gas-phase dissociation CuCl(NMe3) → CuCl + NMe3 by r²SCAN-D4//ωB97X-D3(BJ) (remark: not checked against measurements) => bond dissociation energy (BDE) at 0 K 2.10 eV
In-Ga-O in the amorphous phase (In:Ga at. ratio 1:1), Ga atom (neighbours O at 1.89, 1.93, 1.95, 2.07 and 2.31 Å; H at 1.70 Å; nearest metal In at 3.21 Å; 1.7 Å from the defect) at interstitial H (charge -1; as H on metal; nearest metals Ga at 1.7 Å, In at 2.0 Å, Ga at 2.7 Å, In at 3.3 Å and In at 3.3 Å) by r2SCAN meta-GGA (remark: not checked against measurements; a learned potential made the glass; usually not the lowest form at this charge; without the cell's charged background, about 0.2 eV higher per unit of positive charge; with the core hole its sign may differ) => Ga 1s binding energy shift in the initial-state approximation, relative to the Ga mean in the pristine film -0.16 eV, initial-state ΔBE(Ga 1s) vs. the same atom without the defect -0.32 eV
Al- and Nb-codoped o-Hf0.5Zr0.5O2 (Pca2₁), Al at 12.5% and Nb at 12.5% of the cation sublattice, unstressed, disorder represented by a single Hf12Zr12Al4Nb4O64 quasirandom cell by r²SCAN+rVV10 => CN_eff(Al) 5.4, mean bond length around Al 1.929 Å, CN_eff(Hf) 6.4, mean bond length around Hf 2.112 Å, CN_eff(Zr) 6.3, mean bond length around Zr 2.123 Å
O vacancy decorated with H and F near the interface of amorphous HfO2 on amorphous InGaZn4O7, depth in a-HfO2 = 0.2 Å, relative to interface 1 by r2SCAN meta-GGA (remark: one site in one model; the defect moves or rebonds away from this site; a lower structure may be missing; includes a wider rearrangement of the stack; not checked against measurements) => binding energy (positive if bound) relative to a free H atom and a free F atom (charge +2 before and after) 7.33 eV, binding energy (positive if bound) relative to a free H atom and a free F atom (Fermi level at the VBM of amorphous InGaZn4O7) 7.33 eV, binding energy (positive if bound) relative to a free H atom and a free F atom (Fermi level at mid-gap of amorphous InGaZn4O7) 7.33 eV, binding energy (positive if bound) relative to a free H atom and a free F atom (Fermi level at the CBM of amorphous InGaZn4O7) 7.33 eV
AlCpCl2 adsorbed on Al/Co-terminated CoAl(110) by r²SCAN+rVV10//rev-vdW-DF2 (remark: the same calculation in rev-vdW-DF2 missed its lab check; the slab's lower magnetic state isn't used) => chemisorption or physisorption energy (negative if bound) -3.64 eV, ΔE_form (ref. Al(s), CH4(g), HCl(g), H2(g)) 0.58 eV
Mo substituting for Ti in amorphous Ti42C17N41, averaged over the different sites by r2SCAN meta-GGA (remark: not checked against measurements; a learned potential made the glass; sites were chosen for an easy hop of the host's atom) => solute–vacancy binding energy for an adjacent Ti vacancy (positive = attraction) 0.00 eV, activation barrier for a jump into an adjacent vacant Ti site 1.92 eV, excess activation energy of vacancy-mediated hopping over Ti's own (hop barrier difference less vacancy binding) 0.51 eV
the aqueous equilibrium [AuBr3(H2O)] + Br⁻ ⇌ [AuBr4]⁻ + H2O by ωB97M-V/SMD//B3LYP-D4 with no outer waters (remark: this method missed its lab check; the method's mean absolute error on like measurements is 8.1 log units) => base-10 logarithm of the binding constant K at 25 °C 15.5, standard reaction Gibbs energy at 25 °C -88.5 kJ mol⁻¹
unpassivated Mo(110) surface, reaction NMe2* → NMe* + CH3* (ligand's decomposition on a metal; following HNMe2 → NMe2* + H), 1.12 nm² simulation cell by transition-state theory on RPBE//r²SCAN+rVV10 => log10(k/s⁻¹) at 100 °C -4.6, log10(k/s⁻¹) at 200 °C -0.8, log10(k/s⁻¹) at 300 °C 1.7, log10(k/s⁻¹) at 400 °C 3.4
H_i defect in amorphous In-Ga oxide, cation ratio In:Ga = 1:5, independent structural model 7 with 180 atoms by HSE06 (relaxed in HSE06) + transition-state theory with r²SCAN prefactors (remark: a learned potential made the glass; the activation energy is too high, to judge by measurements) => log₁₀(D / cm² s⁻¹) in charge state +1 at 100 °C -18.7, log₁₀(D / cm² s⁻¹) in charge state +1 at 200 °C -15.0, log₁₀(D / cm² s⁻¹) in charge state +1 at 300 °C -12.5, log₁₀(D / cm² s⁻¹) in charge state +1 at 400 °C -10.8
uncovered (0001) face of ruthenium, Si atom (bonded to H and 3 N) of intact adsorbed SiH(NMe2)3, θ = 0.99 nm⁻² by r²SCAN on r²SCAN+rVV10 geometries (remark: at best metastable, as a reacted form is lower) => Si Bader charge (ground state) 2.82 e, QTAIM charge of Si in the presence of the core hole, including the hole's charge 2.21 e, gain in QTAIM electron population of the adsorbate due to the core hole (exaggerates the charge transfer) 0.80
gaseous PdOCl⁻, triplet, anion of: chlorooxopalladium by ωB97M-V//ωB97X-D3(BJ) (remark: the singlet is spin-contaminated, so the true gap is probably about twice this) => singlet energy relative to the triplet (without ZPE) 0.32 eV
clean GaN(10-10), strained by +3.0% in its plane, neutral C atom on N's site, 1.40 nm² cell by r²SCAN+rVV10 => Bader charge of the C atom (in the top atomic layer) -1.25 e, Bader charge of the C atom (in the second atomic layer) -1.57 e, Bader charge of the C atom (in the third atomic layer) -1.45 e, Bader charge of the C atom (in the fourth atomic layer) -1.63 e, Bader charge of the C atom (in the sixth atomic layer) -1.46 e
N_O in amorphous In-Ga-Zn-O (In:Ga:Zn = 1:1:4), O site originally coordinated by two Zn at 1.97 and 1.97 Å and two In at 2.08 and 2.48 Å by HSE06 (relaxed in HSE06) (remark: a learned potential made the glass; not checked against measurements, and a related check on crystals missed; one site in one model) => effective correlation energy U -0.33 eV
2×1-reconstructed Si0.5Ge0.5(100) surface, one H per dimer atom, etch step (*Ge)2(*SiH)GeH + H2O(g) → (*Ge)2(*SiH)Ge(OH) + H2(g) (H2O replacing H), in-plane supercell area: 1.22 nm2 by r²SCAN+rVV10 (remark: one random arrangement of the alloy) => germanium-oxygen distance in the transition-state geometry, for the bond that forms 3.06 Å, H-H distance at the transition state (a bond that the reaction forms) 0.83 Å, oxygen-hydrogen distance in the transition-state geometry, for the bond that breaks 1.62 Å, germanium-hydrogen distance in the transition-state geometry, for the bond that breaks 1.91 Å, lower bound on the imaginary frequency of the transition state 380 cm^-1
one Ne atom on free-standing pristine monolayer h-BN by HSE06-D3(BJ) on r²SCAN+rVV10 geometries (remark: r2SCAN+rVV10 missed its lab check on the few such cases measured; bonds of the sheet break open; partly strain, at r2SCAN+rVV10's lattice constant) => permeation transition-state energy relative to the gas phase 12.42 eV, energy difference between the permeation transition state and the physisorbed state 12.45 eV
amorphous In-Ga-Zn oxide (In:Ga:Zn = 2:1:3), O atom (neighbours Ga at 1.88 Å (which has 5 O), Zn at 2.02 Å (5 O), In at 2.21 Å (6 O), In at 2.38 Å (4 O); 3.44 Å from the defect) at an O vacancy (charge 0; the missing O was bonded to 1 In, 1 Ga and 2 Zn; nearest metals Zn at 1.7 Å, In at 1.7 Å, Ga at 2.0 Å, Zn at 2.4 Å and Zn at 3.5 Å) by r2SCAN meta-GGA (remark: such values missed their lab check; a learned potential made the glass; it may ionize in a larger cell; includes a lasting rearrangement of the glass) => ¹⁷O quadrupolar coupling constant C_Q -3.27 MHz, electric field gradient asymmetry parameter 0.54